Compound	Space group	Case	Theory	Remark	Result
Si2CN4 (silicon carbodiimide nitride)	Aea2	Fe interstitial (Fe_i)	DD-RSH-CAM	a lower state may be missing; this method missed its lab check on levels	emission width at 300 K (hole capture at charge +1) 1.11 eV
initially clean GaAs(110) after adsorption of 1.5 F atoms per nm²	-	1.35 nm² slab cell	HSE06//r2SCAN+rVV10	a rebuilt layer, which a real surface needn't reach; r2SCAN+rVV10 missed its lab check on level shifts	highest occupied level of the slab's upper half (relative to vacuum) -5.65 eV; lowest unoccupied level of the slab's upper half (relative to vacuum) -4.16 eV
the third intermediate in the aqueous cleavage of the Si-O bond of SiF3-OSi(OH)3 (a cluster model of SiO2) by water (helped by acetic acid)	-	3 further explicit waters, etchant at 1 mol/L, associative path; at this point: adduct	ωB97M-V/SMD//B3LYP-D4	-	Si-O Wiberg bond order (bond to the leaving group) 0.34; intrinsic atomic orbital charge on the central Si 1.97 e; intrinsic atomic orbital charge on the leaving O -0.85 e
elementary step RuCl2(CO)2* → RuCl(CO)2* + Cl* at the Al/Ru-terminated (110) surface of RuAl	-	-	harmonic transition-state theory on optB88-vdW//rev-vdW-DF2	the same calculation in rev-vdW-DF2 missed its lab check on barriers	log10 of the forward rate constant in s⁻¹ (200 °C) 10.5; log10 of the forward rate constant in s⁻¹ (300 °C) 10.9; log10 of the forward rate constant in s⁻¹ (400 °C) 11.2; log10 of the backward rate constant in s⁻¹ (300 °C, per site at unit coverages) 9.6
a-InGaZnO4 (low density, 5.24 g/cc)	-	In atom (neighbours O at 2.09, 2.10, 2.15, 2.18 and 2.22 Å; nearest metal Zn at 3.21 Å; 3.49 Å from the defect) at an O vacancy with one H 4.1 Å away (charge 0; as H on metal; the missing O was bonded to 2 In and 1 Zn; the metals nearest to the vacant site are In at 1.8 Å, In at 1.9 Å, Zn at 2.2 Å, Zn at 2.5 Å and In at 3.5 Å)	LAK on r2SCAN geometries	a learned potential made the glass; this form is never the stable one in HSE06	net s spin on the atom (in its PAW sphere) 0.002 electrons; net p spin on the atom (in its PAW sphere) 0.000 electrons; net d spin on the atom (in its PAW sphere) 0.000 electrons
[Co(NH2OH)3(H2O)3]2+ cation in aqueous media	-	octahedral, quartet, ligand bound by 1 O on N and 2 amine N, protonated at O on N ×2 and amine N; ligand, in any protonation state: hydroxylamine	B3LYP-D4/C-PCM with no outer waters	-	bond length from Co to the ligand's O on N 2.042 Å; shortest bond length from Co to the ligand's amine N 2.152 Å; longest bond length from Co to the ligand's amine N 2.169 Å; shortest bond length from Co to water 2.139 Å; longest bond length from Co to water 2.184 Å
RuSi (ruthenium monosilicide)	Pm-3m	Ge diffusion by exchange with a vacancy, replacing ruthenium, with a ruthenium-site vacancy as its partner	RPBE on r2SCAN geometries	not checked against measurements; may not be converged with the cell's size	solute-vacancy binding energy (positive if they attract) 0.28 eV
baddeleyite-type hafnium oxide	-	Nb–vacancy complex (Nb_Hf–V_O), charge 0, spin 1/2, on the O site with 4 Hf at a mean 2.20 Å, about C1 symmetry, nucleus: Hf with 7 O at 2.04 to 2.24 Å, 3.56 Å from the atom with the most spin	r2SCAN on HSE06 geometries	hardly checked against measurements for such a metal; the isotropic part lacks core polarization	isotropic ¹⁷⁷Hf hyperfine coupling a 9.04 MHz; axial ¹⁷⁷Hf hyperfine coupling b (A∥ = a + 2b) 0.35 MHz
amorphous In-Zn-O with In:Zn = 2:1	-	In atom (bonded to 6 O; 3.48 Å from the defect) at an O vacancy holding one H (charge +1; as H on metal; the missing O was bonded to 1 In and 2 Zn; nearest metals Zn at 1.9 Å, In at 1.9 Å, Zn at 2.4 Å, In at 3.4 Å and In at 3.5 Å)	HSE06 on r2SCAN geometries	such values missed their lab check, which had only other elements; a learned potential made the glass	quadrupole coupling C_Q of ¹¹⁵In -144 MHz
a-InGaZnO (In:Ga:Zn = 5:1:3)	-	In atom (bonded to 5 O; 3.55 Å from the defect) at an O vacancy holding one H (charge +1; as H on metal; the missing O was bonded to 2 In and 2 Zn; nearest metals Zn at 1.8 Å, In at 2.2 Å, In at 2.2 Å, Zn at 2.9 Å and Zn at 3.5 Å)	LAK on r2SCAN geometries	such values missed their lab check, which had only other elements; a learned potential made the glass	quadrupole coupling C_Q of ¹¹⁵In -157 MHz
rock-salt magnesium oxide	-	N–Ti complex (N_O–Ti_Mg), charge +2, spin 1/2, about C2v symmetry, nucleus: N with 1 Ti at 2.00 Å and 5 Mg at 2.18 to 2.25 Å, part of the defect and with the most spin	DFT-HSE06	-	net p spin on the atom (in its PAW sphere) 0.492 electrons
parallel-plate capacitor of wurtzite-type AlN(0001) with both Pt(111) plates grounded	-	8 cation planes thick, fcc Pt strained to fit the film, abrupt single-domain model, with 1 N added for each outermost cation at its top interface, polarized away from the top interface	PBEsol with a finer k-mesh on r2SCAN+rVV10 geometries	the same calculation in HSE06 missed its lab check; an electrode reconstructed	electron barrier (interface that the polarization points away from) 3.51 eV; electron barrier (interface that the polarization points toward) 3.04 eV; hole barrier (interface that the polarization points away from) 0.70 eV; hole barrier (interface that the polarization points toward) 1.17 eV
aqueous-phase Ge–O bond scission in the cluster model Ge(GeH3)3–OGeH3 of native GeOx, etchant HCl	-	with 3 extra water molecules treated explicitly, 1 mol L⁻¹ preassembled etchant, via an associative pathway	ωB97M-V/C-PCM//B3LYP-D4	this method missed its lab check; no saddle was found, so a constrained structure stands in for it	Gibbs energy of the first transition state relative to the separated reactants (Ge-Cl forms, 25 °C) 31.3 kJ/mol; Gibbs energy of the second transition state relative to the separated reactants (Ge-O breaks, 25 °C) -12.6 kJ/mol
reaction Ni(CO)4* → Ni(CO)3* + CO* on Ni/Si-terminated NiSi(111) precovered with 5.2 Cl per nm²	-	slab cell with a surface area of 1.16 nm²	RPBE//rev-vdW-DF2	the barrier may be far too high, as the path may not begin at the reactant's lowest pose; the layer rearranges into a higher form than its reference, and a lower one may exist; the search may have missed a lower arrangement of the layer; the barrier may be far too high, as the top wasn't joined to the reactant; no saddle, as the path falls straight to the products	energy of the proposed path's top relative to the gas-phase reactant 2.25 eV
a-InGaZnO (In:Ga:Zn = 1:4:1)	-	Ga atom (with a share of the trapped electrons; neighbours O at 1.86, 1.94 and 2.00 Å; nearest metal Ga at 2.49 Å; 2.25 Å from the defect) at an O vacancy (charge 0; the missing O was bonded to 3 Ga; nearest metals Ga at 2.2 Å, Ga at 2.3 Å, Ga at 2.3 Å, Zn at 2.8 Å and Ga at 3.1 Å)	LAK on r2SCAN geometries	such values missed their lab check; a learned potential made the glass; includes a lasting rearrangement of the glass	quadrupole coupling C_Q of ⁷¹Ga -22.8 MHz; field-gradient asymmetry η 0.61
interstitially incorporated B in amorphous Ru46W28N26	-	initially placed in the largest voids and relaxed, averaged over sites	RPBE on r2SCAN geometries	the same calculation in r2SCAN missed its lab check; a learned potential made the glass; single hops understate the barrier to diffusion	barrier of the easiest single hop 1.03 eV; solution energy at the easiest hop's saddle (against bulk B) 0.45 eV
initially bare Rh(100), after adsorbing 0.9 H per nm²	-	reaction 1/2 H2(g) → H(surface), 1.15 nm² cell	rev-vdW-DF2//r2SCAN+rVV10	r2SCAN+rVV10 missed its lab check	mean reaction energy (from zero up to this coverage) -0.51 eV
non-crystalline SiO2 with free OH at an areal density of 1.4 nm⁻²	-	etch step (*O)2Si(OH)2 + H2O(g) + H2O(g) → (*O)Si(OH)3 + *OH + H2O(g) (H2O breaking the Si-O back bond, with a second H2O as the proton's relay; once the site has reacted with 1 H2O), Si site with initial Si-O bond lengths of 1.61, 1.63, 1.63 and 1.64 Å, cleavage of the 1.61 Å bond, 1.45 nm² surface cell	r2SCAN+rVV10	this method missed its lab check on barriers; a higher saddle may lie on the way; one patch of a glass that a learned potential made; one site of one small amorphous model; the barrier may be largely the molecule's release from another site; the saddle may be that of another motion; the surface is metastable, as it has a lower form	activation barrier (from the adsorbed state) 2.47 eV; transition-state energy (relative to the separated reactants) 0.15 eV; reverse barrier (from the adsorbed products) 1.09 eV
NiSi2 (nickel disilicide)	Fm-3m	C1 (fluorite) structure, fully relaxed tensile deformation in the [100] direction	DFT-r2SCAN	-	transverse strain (perpendicular to the load and to [010], at 1% tensile strain) -0.4 %; transverse strain (perpendicular to the load and to [010], at 2.5% tensile strain) -1.0 %; transverse strain (perpendicular to the load and to [010], at 5% tensile strain) -1.9 %; transverse strain (perpendicular to the load and to [010], at 7.5% tensile strain) -2.7 %; transverse strain (perpendicular to the load and to [010], at 10% tensile strain) -3.4 %; transverse strain (perpendicular to the load and to [010], at 12.5% tensile strain) -4.1 %
migration of hydrogen in the plane of the coincidence interface between Al(111) and the Ti-terminated (111) face of TiN	-	coincidence-site match of 13:12 surface cells, θ = 16.1°, TiN strain -1.7%, -1.7%	DFT-PBEsol	the same calculation in r2SCAN missed its lab check; an idealized interface	activation energy including any defect formation (along [-101]) 0.39 eV; activation energy including any defect formation (along [1-21]) 0.39 eV; activation energy in the easiest direction minus the bulk's 0.22 eV; activation energy in the easiest direction minus the bulk's, plus the segregation energy -0.42 eV
zinc-blende ZnSe	F-43m	substitutional P impurity at the Zn site (P_Zn), charge state +1, free-carrier scattering neglected, defect concentration 1 × 10²⁰ cm⁻³, T = 300 K, RTA	HSE06 (partly with r2SCAN force constants) + T-matrix and Boltzmann transport	the same calculation in r2SCAN missed its lab check on dopants that give free carriers; the defect's scattering is probably a little low; from a small supercell, whose images affect the defect strongly; rough, as an atom is too loosely held to be harmonic	phonon frequency (below which 50% of the heat is carried) 2.0 THz; phonon mean free path (below which 50% of the heat is carried) 22 nm
amorphous In-Ga oxide (In:Ga = 2:1)	-	O atom (neighbours Ga at 1.99 Å (which has 5 O), In at 2.15 Å (5 O), In at 2.22 Å (6 O), In at 2.23 Å (5 O); 2.49 Å from the defect) at an O vacancy holding one H (charge +1; as H on metal; the missing O was bonded to 4 In; nearest metals In at 2.0 Å, In at 2.2 Å, In at 2.3 Å, In at 2.6 Å and In at 3.6 Å)	DFT-r2SCAN	not checked against measurements; a learned potential made the glass; without the cell's charged background, about 0.2 eV higher per unit of positive charge; with the core hole its sign may differ	initial-state O 1s binding-energy shift (relative to its element's mean in the defect-free film) 0.46 eV; initial-state O 1s binding-energy shift (relative to the same atom without the defect) 0.47 eV
a-InGaZnO (In:Ga:Zn = 1:1:2)	-	O atom (bonded to 1 In, 2 Ga and 1 Zn at 1.84 to 2.32 Å), defect-free, melt-quenched sample 8	HSE06 on r2SCAN geometries	such values missed their lab check; a learned potential made the glass	quadrupole coupling C_Q of ¹⁷O 2.96 MHz
rock salt GaN with Be on 8.33% of the cation sites and Zr on 8.33% of the cation sites	-	stress-free, one quasi-random Ga40Be4Zr4N48 cell	DFT-r2SCAN	the same calculation in r2SCAN+rVV10 missed its lab check	energy relative to the wurtzite phase 750.2 meV per formula unit